Simulation summary

[r²SCAN+rVV10] pristine anatase TiO2(101), Hf atom (bonded to 4 I, and to 2 O of the surface) of intact adsorbed HfI4, coverage 0.86 per nm²: shortest Hf–I bond length = 2.80 Å, max. Hf-I bond distance = 2.94 Å, Hf(adsorbate)-O(surface) bond distance = 2.07 Å, height above the topmost non-hydrogen atom of the adsorbate-free surface = 1.5 Å